First-principles data

Bi2PtSe (R-3m, #166) by SevenNet-0 (machine-learned potential) (remark: doubtful: it relaxed to a cell whose proportions differ from the given one's by over 8%) → ΔH_f -0.25 eV/atom
O4TiW (C2/m, #12) by GGA-PBEsol → ΔH_f -2.44 eV/atom
BeAg2Cl4 (I-42m) by r²SCAN → ΔH_f -1.04 eV/atom
P2Zn (Pna2_1, #33) by GGA-PBEsol → ΔH_f -0.24 eV/atom [measured: P2Zn (phase not stated): formation enthalpy -101.7 kJ/mol, or -0.3513 eV/atom (298 K)]